Computed values

According to DFT-PBEsol, a Pb atom occupying an Al lattice site in Ta$_{5}$AlSi$_{2}$ (Fmmm) (1 in 4) has a DOS near E$_{F}$ (about ±0.4 eV) of 0.306 states/eV per atom.